Compound, Symmetry, Case, Method, Surface energy γ [J/m²]
CaCu2SiTeSe3, Cm, (001) surface, r²SCAN, 0.4
ScVP, "Pnma, No. 62", (210) slab, r²SCAN, 1.7
KAuSn, "Pnma, No. 62", (101) slab, r²SCAN, 0.2
YMgCo2Ni2, "Imm2, No. 44", (112) slab, r²SCAN, 1.9
NbW2Mo8, "C2/m, No. 12", (010) slab, r²SCAN, 3.1
Y3ScO6, "R3, No. 146", (01-12) slab, r²SCAN+rVV10, 1.4
Sr5Ag2O8, "Immm, No. 71", (110) slab, r²SCAN, 1.0
Nb2FeB2, P4/mbm, (301) surface, r²SCAN, 3.3
Sc2RuZn3, R-3m, (10-11) surface, r²SCAN, 1.6
Ca5Si2N6, C2/m, (132) surface, r²SCAN, 1.1
TaAl, "P4/mmm, No. 123", (101) slab, r²SCAN, 2.0
Ca2CoRu3Si4, "P-4m2, No. 115", "(001) slab, no spin", r²SCAN, 1.2